Calculated properties

compound  symmetry  case  method  remark  result
CuAl₂  No. 140  substitutional-interstitial Mn-O pair (Mn on the Cu site), θ phase structure, 96-site supercell  RPBE on rescaled r2SCAN geometries  not checked against measurements; the functionals find different magnetic states; only an order of magnitude, with no vibrational entropy  log10 of the equilibrium pairing constant (the pairs' concentration over the product of the lone atoms', all per host atom, in dilute solution at 100 °C) 2.5; log10 of the equilibrium pairing constant (the pairs' concentration over the product of the lone atoms', all per host atom, in dilute solution at 400 °C) 2.0
reaction Mo(C₆H₆)₂* → Mo(C₆H₆)* + C₆H₆* on Si-terminated tetragonal MoSi₂(112) precovered with 15.7 Si per nm²  -  1.65 nm² cell  harmonic transition-state theory on optB88-vdW//rev-vdW-DF2  the same calculation in rev-vdW-DF2 missed its lab check on clean surfaces' barriers; the search may have missed a lower arrangement of the layer; the layer is metastable; the path may rise further; only an estimate, as no saddle converged; may be too fast, as any rise to the separated fragments isn't counted  log10 of the forward rate constant in s⁻¹ (200 °C) 8.2; log10 of the forward rate constant in s⁻¹ (300 °C) 8.8; log10 of the forward rate constant in s⁻¹ (400 °C) 9.2; log10 of the reaction probability per collision from the gas (300 °C) 0.0
gallium zinc oxide (amorphous, 5 Ga per 1 Zn)  -  O atom (bonded to 3 Ga at 1.86 to 1.91 Å), defect-free, quenched sample 4  LAK on r2SCAN geometries  such values missed their lab check; a learned potential made the glass  quadrupole coupling C_Q of ¹⁷O 5.13 MHz
charge-compensated Sr-doped tetragonal Hf₀.₅Zr₀.₅O₂ (P42/nmc) with Sr on 3.12% of cation sites and vacancies on 1.56% of O sites  -  clamped to the polar phase's (111) plane at -2% biaxial strain, in its own lowest orientation, one quasi-random Zr16Hf15SrO63 cell  r2SCAN  the same calculation in r2SCAN+rVV10 missed its lab check; the tetragonal cell is distorted, and is tetragonal only on average  energy relative to the polar Pca21 film 15.2 meV per formula unit